With CHGNet 0.3.0 (machine-learned potential), we obtain for ordered Sn0.5Ge0.5O2 [Cmmm] (uniaxially strained by +1.5% along [100], zero transverse strain) a lowest q = 0 optical phonon frequency ν_opt (minus sign if imaginary) of 110.5 cm^-1. With PBEsol, we obtain for HgZn3Se2Te2 [Pmm2] (ε_[100] = +1%, uniaxial) a lowest q = 0 optical phonon frequency ν_opt (minus sign if imaginary) of 23.61 cm^-1.